interstitial O near the interface of amorphous HfO2 on amorphous Al2O3, 1.9 Å into the amorphous Al2O3 from interface 1, bonded to 1 Al + 2 Hf at charge +2, bonded to 2 Al + 1 Hf at charge -2 / HISS (remark: one site in one model; shallow levels aren't counted; the defect moves or rebonds away from this site; its depth differs with its charge) / equilibrium trap charge state with E_F at E_v of a-HfO2: 2 e / stable charge state with the Fermi level at the conduction band minimum of a-HfO2: -2 e
O vacancy with added 2 F near the interface of SiO2 on the polar faces of 4H-SiC, d = 0.7 Å into a-SiO2 from interface 2, 4H-SiC(000-1) C face / a-SiO2 / HISS (remark: one site in one model; its depth differs with its charge; not checked against measurements) / passivation energy gain relative to 2 free F atoms (positive = bound), for charge -1 both with and without the added atoms: 10.15 eV / binding energy (positive if bound) relative to 2 free F atoms (Fermi level at the CBM of 4H-SiC): 10.12 eV
Ti_Ge-doped rutile-type GeO2 (P42/mnm) at 6.25% Ge-site occupancy (2.2×10^21 cm^-3), neutral dopants arranged periodically, fixed undoped r2SCAN cell, without spin-orbit interaction / TASK on r²SCAN geometries (remark: not checked against measurements) / mean energy of the lowest Ti d resonance in the conduction band relative to the VBM: 3.75 eV / bottom of the lowest Ti d level in the conduction band, above the valence band edge: 3.59 eV / top of the lowest Ti d level in the conduction band above the valence band edge: 3.87 eV / filling of the lowest Ti d level in the conduction band: 0.0 % / Ti character of the lowest Ti d-derived conduction-band level: 86 %
hydroxylated (-111) face of monoclinic-phase HfO2 bearing 2.3 terminal and 2.3 bridging OH groups per square nanometer, surface Hf atom (bonded to 6 O, and to O of the adsorbate; 1.6 Å below the adsorbate-free surface's top heavy atom) beside the adsorbed product of the step O-H* + VOCl3 → O-VOCl2* + HCl, adsorbed at a surface density of 0.76 × 10¹⁴ per cm² / r²SCAN+rVV10 (remark: the product may have lower forms) / smallest bond length d(Hf–O): 2.01 Å / distance from Hf to its farthest bonded O neighbor: 2.30 Å / d(Hf–O_ads): 2.15 Å